ωB97M-V//ωB97X-D3(BJ) gives the gas-phase dissociation ZrCl3(NHtBu)⁻ → ZrCl2(NHtBu)⁻ + Cl (remark: not checked against measurements) a ΔE_diss(0 K) of 5.24 eV.
rev-vdW-DF2//r2SCAN+rVV10 gives Mo(CO)6 on clean monoclinic HfO2(-111) (coverage 0.76 per nm², intact) (remark: not checked against measurements) an adsorption energy, negative when adsorption is favourable of -1.05 eV.
LDA predicts that wurtzite GaN with Ca on 8.33% of the cation sites and Zr on 8.33% of the cation sites ((0001) film at -2% biaxial strain, one quasi-random Ga40Ca4Zr4N48 cell, single domain) (remark: the same calculation in r2SCAN+rVV10 missed its lab check) has an effective piezoelectric coefficient d33,f of a clamped film along the film normal of 2.37 pm/V.
r2SCAN ΔSCF on r2SCAN+rVV10 geometries gives a C atom (bonded to 3 H and Pt; C-Pt 2.03 Å; one of 2 alike) of intact adsorbed Pt(MeCp)Me3 on bare (100)-oriented silicon surface with asymmetric dimers in a primitive (2×2) pattern (coverage 0.85 per nm²) (remark: not checked against measurements; partly dissociated, with a bond stretched by over 18%; at best metastable, as a reacted form is lower; less sure, as electrons probably drifted into a level that the hole pulls down) a core-level C 1s binding-energy shift (relative to C bonded to 3 H and Pt in gaseous Pt(MeCp)Me3) of 0.19 eV and a final-state (screening) part of the C 1s shift (relative to C bonded to 3 H and Pt in gaseous Pt(MeCp)Me3) of -1.46 eV.
PBEsol on r2SCAN+rVV10 geometries predicts that a freestanding rutile-type TiO2 (P42/mnm) nanosheet with (110) faces and a thickness of 4 cation layers (2×1 cell, with 5 H2O taken up on each face per 38 Å² cell) (remark: not checked against measurements; these methods wrongly put other TiO2 phases below rutile) has an excess energy over bulk rutile (space group P42/mnm) and isolated H2O at 0 K of -317.1 meV per cation.
r2SCAN gives rs-GaN with 8.33 cation% Mg and 8.33 cation% Ti (stress-free, one quasi-random Ga40Mg4Ti4N48 cell) (remark: the same calculation in r2SCAN+rVV10 missed its lab check) an E − E_wz of 697.5 meV per formula unit.
transition-state theory on r2SCAN+rVV10 gives the etch step *Al + *OH + HF(g) + NH3(g) → *Al-F + H2O(g) + NH3(g) (HF turning OH into H2O, with NH3 as the proton's relay) on hydroxylated α-Al2O3(0001) slab bearing 15.3 bridge-bonded OH per nm² (1.37 nm² cell) (remark: not checked against measurements; a lower path may exist; a surface atom is also pulled from its site; the products lie above the transition state) a common logarithm of the elementary-step rate constant in s⁻¹ at 25 °C, referenced to the adsorbed state of -16.5, a common logarithm of the elementary-step rate constant in s⁻¹ at 250 °C, referenced to the adsorbed state of -4.5 and a common logarithm of the elementary-step rate constant in s⁻¹ at 600 °C, referenced to the adsorbed state of 1.9.
optB88-vdW//rev-vdW-DF2 predicts that CH3CH2I(ad) on a Ru(0001) slab preloaded with 1.9 C5H4Et groups per nm² (1.59 nm² cell) (remark: the same calculation in rev-vdW-DF2 missed its lab check on clean surfaces; the clean surface's cell may differ in width) has a change in adsorbate binding energy from the clean surface (positive = weakened, negative = strengthened) of 0.12 eV.